First-principles data

## hafnium sulfide HfS2, freestanding sheet, in-plane strain: +1.5%, biaxial
GGA-PBEsol results
EA: 5.14 eV

## Mo3S4Se2, sheet, +0.5% biaxial strain in its plane
r²SCAN results
remark: doubtful
EA: 4.64 eV

## PdS2, sheet
GGA-PBEsol results
EA: 4.28 eV

## zirconium tin sulfide ZrSnS4, freestanding sheet, uniaxial ΔL/L0 = -1% along the in-plane direction orthogonal to a shortest lattice vector
HSE06 results
EA: 6.08 eV